We ran ωB97M-V//ωB97X-D3(BJ) on gaseous BS⁺ (triplet, cation of: boron monosulfide) (remark: the singlet is spin-contaminated, so the true gap is probably about twice this) and found that its E(singlet) − E(triplet) is 0.13 eV.
We ran r²SCAN + T-matrix and Boltzmann transport on Au substituting for C (AuC) in 3C-SiC (charge +3, no free-carrier scattering, 1e20 defects/cm³, 300 K, relaxation-time approximation) (remark: this method missed its lab check on dopants that give free carriers; the defect's scattering is probably a little low) and found that its frequency below which phonons contribute 50% of κ_L is 5.5 THz and its phonon mean free path at 50% cumulative thermal conductivity is 160 nm.